Calculated properties

Calculations on interstitial He (He_i) in Sc4Ru7As6 [Im-3m, no. 229] with r2SCAN (remark: in a cell of 17 atoms) yield a binding energy of one added He atom of -2.40 eV and a volume that one added He atom takes up of 7.0 Å³. With r2SCAN, we obtain for interstitial He in NaTaS2 [P63/mmc] a binding energy of one added He atom of -1.08 eV and a volume that one added He atom takes up of 7.3 Å³.